Calculated properties

[DFT (PBE)] zinc-blende InP (F-43m): electron band mass = 0.04 mₑ; vs experimental value: electron mass = 0.08 m_e (zincblende, 298 K)